{"formula": "Ca1 Ga1 Si1 Sr1", "sg": "Amm2", "xc": "HSE", "remark": "doubtful: it includes the strain energy of another functional's geometry", "formation energy [eV per atom]": -0.5}
{"formula": "Ag1 Hg1 Li1 Se3 Si1 Te1", "sg": "P1", "xc": "r²SCAN", "formation energy [eV per atom]": -0.5}
{"formula": "Hf1 O4 Sr2", "sg": "Pbam", "xc": "GGA-PBEsol", "formation energy [eV per atom]": -3.2}
{"formula": "Cu2CdSiSe4", "sg": "I-42m", "xc": "HSE", "formation energy [eV per atom]": -0.5}
{"formula": "Ba3SrCa2S6", "sg": "Cm", "xc": "GGA-PBEsol", "formation energy [eV per atom]": -2.2}
{"formula": "Ag2 Cd1 Cl6 Ge1", "sg": "R3", "xc": "MS1", "formation energy [eV per atom]": -0.7}
{"formula": "Ti2MoPd", "sg": "P4/mmm", "xc": "MACE-MPA-0 (machine-learned potential)", "formation energy [eV per atom]": -0.4}
{"formula": "Ag1 F5 K1 O1 Rb1 Ti1", "sg": "Imm2", "xc": "r²SCAN", "formation energy [eV per atom]": -2.9}
{"formula": "Ge1 S3 Sb1", "sg": "R3m", "xc": "r2SCAN+rVV10", "formation energy [eV per atom]": -0.3}
{"formula": "Bi1 Ga1 In1 N1", "sg": "Pmn2_1", "xc": "GGA-PBEsol", "remark": "doubtful: it relaxed to a cell whose proportions differ from the given one's by over 8%", "formation energy [eV per atom]": 0.2}
{"formula": "Al1 Ta2", "sg": "P-62m", "xc": "RPA@r2SCAN", "formation energy [eV per atom]": -0.1, "experiment": "Al1 Ta2 (P42/mnm): formation enthalpy -34.2 kJ/mol, or -0.118 eV/atom (298 K, Knudsen effusion mass spectrometry)"}
{"formula": "C1 N1 Ta2 Zr2", "sg": "P3m1", "xc": "WC", "formation energy [eV per atom]": -0.9}
{"formula": "Mg1 Pd2 V1", "sg": "P4/mmm", "xc": "GGA-PBEsol", "formation energy [eV per atom]": -0.4}
{"formula": "Ir1 Sb1 Te1", "sg": "Pca2_1", "xc": "LDA", "remark": "doubtful: it includes the strain energy of another functional's geometry", "formation energy [eV per atom]": -0.4}
{"formula": "YIn2Cu3O6", "sg": "C2/m", "xc": "r²SCAN", "formation energy [eV per atom]": -1.7}
{"formula": "F1 H2 K3", "sg": "P-3m1", "xc": "GGA-PBEsol", "formation energy [eV per atom]": -1.1}